Simulation summary

- La(CN₂)F in P2₁/m: r²SCAN C–N nearest-neighbor distance 1.23 Å, La–F nearest-neighbor distance 2.42 Å